[r²SCAN+SOC] orthorhombic BaAgCuSe2 [Cmme, No. 67]: valence spin splitting = 0.00 meV, valence spin splitting coefficient α = 0.00 eV Å, conduction spin splitting = 0.00 meV, conduction spin splitting coefficient α = 0.00 eV Å
[DFT-r2SCAN] orthorhombic Hf2CuZn3 [Fmmm, No. 69]: absorption of a small sphere in water (400 to 700 nm) = 19 μm²/μm³, absorption of a small sphere in water (700 to 1350 nm) = 6.7 μm²/μm³